Crystal  Space group  Functional  Result
K2UTiSe4  P2/m, No. 10  r2SCAN+rVV10  principal EFG component Vzz at the Ti site -3.60 ×10²¹ V/m²; electric field gradient asymmetry η at the titanium nucleus 0.50; unsigned quadrupole coupling constant (QCC) of Ti 21.5 MHz; highest Ti NQR frequency 4.49 MHz
La2AgCuO2Te2  P-4m2, No. 115  r2SCAN  principal EFG component Vzz at the Cu site -0.79 ×10²¹ V/m²; electric field gradient asymmetry η at the copper nucleus 0.00; unsigned quadrupole coupling constant (QCC) of Cu 4.20 MHz; highest Cu NQR frequency 2.10 MHz; principal EFG component Vzz at the Te site 10.9 ×10²¹ V/m²; electric field gradient asymmetry η at the tellurium nucleus 0.18
Zr3Pd12In  P4/mmm, No. 123  r2SCAN  principal EFG component Vzz at the In site 0.80 ×10²¹ V/m²; electric field gradient asymmetry η at the indium nucleus 0.00; unsigned quadrupole coupling constant (QCC) of In 14.9 MHz; highest In NQR frequency 2.49 MHz
Sc6Co5Al7  P63/mcm  r2SCAN  principal EFG component Vzz at the Sc site 1.39 ×10²¹ V/m²; electric field gradient asymmetry η at the scandium nucleus 0.39; unsigned quadrupole coupling constant (QCC) of Sc 7.42 MHz; highest Sc NQR frequency 1.56 MHz
NaTlIn2Br8  R32, No. 155  r2SCAN+rVV10  principal EFG component Vzz at the Na site -0.39 ×10²¹ V/m²; electric field gradient asymmetry η at the sodium nucleus 0.00; unsigned quadrupole coupling constant (QCC) of Na 0.976 MHz; highest Na NQR frequency 0.488 MHz; principal EFG component Vzz at the Tl site -1.49 ×10²¹ V/m²; electric field gradient asymmetry η at the thallium nucleus 0.00
YScBr6  C2, No. 5  r2SCAN+rVV10  principal EFG component Vzz at the Y site 1.21 ×10²¹ V/m²; electric field gradient asymmetry η at the yttrium nucleus 0.41; principal EFG component Vzz at the Sc site -0.24 ×10²¹ V/m²; electric field gradient asymmetry η at the scandium nucleus 0.48; unsigned quadrupole coupling constant (QCC) of Sc 1.28 MHz; highest Sc NQR frequency 0.268 MHz
CsAgSnCl6  P312, No. 149  r2SCAN+rVV10  principal EFG component Vzz at the Cs site -6.07 ×10²¹ V/m²; electric field gradient asymmetry η at the cesium nucleus 0.00; unsigned quadrupole coupling constant (QCC) of Cs 0.503 MHz; highest Cs NQR frequency 0.108 MHz; principal EFG component Vzz at the Ag site 2.29 ×10²¹ V/m²; electric field gradient asymmetry η at the silver nucleus 0.00
Ca2Ag3In2  C2/m  r2SCAN  principal EFG component Vzz at the Ca site -0.40 ×10²¹ V/m²; electric field gradient asymmetry η at the calcium nucleus 0.80; unsigned quadrupole coupling constant (QCC) of Ca 0.390 MHz; highest Ca NQR frequency 0.078 MHz; principal EFG component Vzz at the In site -6.80 ×10²¹ V/m²; electric field gradient asymmetry η at the indium nucleus 0.46
Sc8CAs3Se4  R-3m  r2SCAN  principal EFG component Vzz at the C site 0.15 ×10²¹ V/m²; electric field gradient asymmetry η at the carbon nucleus 0.00; principal EFG component Vzz at the As site -0.79 ×10²¹ V/m²; electric field gradient asymmetry η at the arsenic nucleus 0.09; unsigned quadrupole coupling constant (QCC) of As 5.95 MHz; highest As NQR frequency 2.98 MHz
BaSn4Bi2  C2/m  r2SCAN+rVV10  principal EFG component Vzz at the Ba site 3.73 ×10²¹ V/m²; electric field gradient asymmetry η at the barium nucleus 0.43; unsigned quadrupole coupling constant (QCC) of Ba 21.3 MHz; highest Ba NQR frequency 11.0 MHz; principal EFG component Vzz at the Bi site -52.2 ×10²¹ V/m²; electric field gradient asymmetry η at the bismuth nucleus 0.97
RbLuP2S6  P-1, No. 2  r2SCAN  principal EFG component Vzz at the Rb site -1.42 ×10²¹ V/m²; electric field gradient asymmetry η at the rubidium nucleus 0.89; unsigned quadrupole coupling constant (QCC) of Rb 4.58 MHz; highest Rb NQR frequency 2.58 MHz; principal EFG component Vzz at the Lu site 10.9 ×10²¹ V/m²; electric field gradient asymmetry η at the lutetium nucleus 0.56
HgZn3(CO3)4  R32, No. 155  r2SCAN  principal EFG component Vzz at the Zn site -0.99 ×10²¹ V/m²; electric field gradient asymmetry η at the zinc nucleus 0.27; unsigned quadrupole coupling constant (QCC) of Zn 2.92 MHz; highest Zn NQR frequency 0.863 MHz
Y8As3PSe3  R-3m, No. 166  r2SCAN+rVV10  principal EFG component Vzz at the Se site 1.60 ×10²¹ V/m²; electric field gradient asymmetry η at the selenium nucleus 0.25
CaPtGe2  Cmcm  r2SCAN  principal EFG component Vzz at the Ca site 1.69 ×10²¹ V/m²; electric field gradient asymmetry η at the calcium nucleus 0.08; unsigned quadrupole coupling constant (QCC) of Ca 1.67 MHz; highest Ca NQR frequency 0.358 MHz
ScNbNi2Sn2  Pmn21, No. 31  r2SCAN  principal EFG component Vzz at the Sc site 1.01 ×10²¹ V/m²; electric field gradient asymmetry η at the scandium nucleus 0.20; unsigned quadrupole coupling constant (QCC) of Sc 5.40 MHz; highest Sc NQR frequency 1.15 MHz; principal EFG component Vzz at the Nb site -2.20 ×10²¹ V/m²; electric field gradient asymmetry η at the niobium nucleus 0.29
BiCuZrS4  Imma, No. 74  r2SCAN  principal EFG component Vzz at the Bi site 8.51 ×10²¹ V/m²; electric field gradient asymmetry η at the bismuth nucleus 0.92; unsigned quadrupole coupling constant (QCC) of Bi 86.9 MHz; highest Bi NQR frequency 13.4 MHz; principal EFG component Vzz at the Cu site 1.19 ×10²¹ V/m²; electric field gradient asymmetry η at the copper nucleus 0.50
YZnAl  Ima2  r2SCAN  principal EFG component Vzz at the Al site 1.21 ×10²¹ V/m²; electric field gradient asymmetry η at the aluminum nucleus 0.60; unsigned quadrupole coupling constant (QCC) of Al 4.27 MHz; highest Al NQR frequency 1.21 MHz
CrAm2TaO6  C2/m, No. 12  r2SCAN+U  principal EFG component Vzz at the Cr site -0.14 ×10²¹ V/m²; electric field gradient asymmetry η at the chromium nucleus 0.32; unsigned quadrupole coupling constant (QCC) of Cr 0.516 MHz; highest Cr NQR frequency 0.262 MHz; principal EFG component Vzz at the Ta site 2.91 ×10²¹ V/m²; electric field gradient asymmetry η at the tantalum nucleus 0.76
HoCo4B4  P42/nmc, No. 137  r2SCAN  principal EFG component Vzz at the Co site -1.92 ×10²¹ V/m²; electric field gradient asymmetry η at the cobalt nucleus 0.37; unsigned quadrupole coupling constant (QCC) of Co 19.5 MHz; highest Co NQR frequency 4.13 MHz; principal EFG component Vzz at the B site -0.54 ×10²¹ V/m²; electric field gradient asymmetry η at the boron nucleus 0.44
C11H12N2O3S  P-1, No. 2  r2SCAN+rVV10  principal EFG component Vzz at the S site -21.6 ×10²¹ V/m²; electric field gradient asymmetry η at the sulfur nucleus 0.77; unsigned quadrupole coupling constant (QCC) of S 36.3 MHz; highest S NQR frequency 19.9 MHz
Zr3TiRh2  P4/mmm  r2SCAN  principal EFG component Vzz at the Ti site 4.67 ×10²¹ V/m²; electric field gradient asymmetry η at the titanium nucleus 0.00; unsigned quadrupole coupling constant (QCC) of Ti 27.9 MHz; highest Ti NQR frequency 5.97 MHz; principal EFG component Vzz at the Rh site -5.45 ×10²¹ V/m²; electric field gradient asymmetry η at the rhodium nucleus 0.00
V6FeSn  Pm-3  r2SCAN  principal EFG component Vzz at the V site -3.60 ×10²¹ V/m²; electric field gradient asymmetry η at the vanadium nucleus 0.65; unsigned quadrupole coupling constant (QCC) of V 4.53 MHz; highest V NQR frequency 0.928 MHz; principal EFG component Vzz at the Fe site -0.96 ×10²¹ V/m²; electric field gradient asymmetry η at the iron nucleus 0.88
ZnC2H6  P21/c  r2SCAN+rVV10  principal EFG component Vzz at the Zn site -30.9 ×10²¹ V/m²; electric field gradient asymmetry η at the zinc nucleus 0.05; unsigned quadrupole coupling constant (QCC) of Zn 91.0 MHz; highest Zn NQR frequency 27.3 MHz; principal EFG component Vzz at the C site -1.05 ×10²¹ V/m²; electric field gradient asymmetry η at the carbon nucleus 0.12
Na3AlP3O9N  P213, No. 198  r2SCAN  principal EFG component Vzz at the N site -7.23 ×10²¹ V/m²; electric field gradient asymmetry η at the nitrogen nucleus 0.00; unsigned quadrupole coupling constant (QCC) of N 3.57 MHz; highest N NQR frequency 2.68 MHz